Simulation summary

When V5Cr6MoGe4 in No. 5 is calculated with GGA-PBEsol, the calculated bandgap energy is 0.00 eV.
We ran SevenNet-l3i5 (machine-learned potential) on Pt6Ni5P in No. 71 and found that its cell volume per atom is 13.6 Å3/atom.
When Sn substituting for Se in 2H-WSe2 in P63/mmc (1 in 16) is calculated with vdW-DF-C09 (remark: doubtful: it includes the strain energy of another functional's geometry), the ΔE_sub is 2.89 eV.
When a (100)-oriented Ru2CuAl3 surface in No. 129 (8.5 Å film) is calculated with r²SCAN, the specific surface energy is 1.97 J/m².